Calculated properties

In experiments on SiO2 (amorphous), the electron mass is 0.5 m_e (film, tunnelling effective mass, thermally grown thin oxide, Fowler-Nordheim tunnelling). r²SCAN predicts that α-quartz SiO₂ (+4.5% shear strain between [0001] and [11-20]) has an effective mass of electrons of 0.50 m0.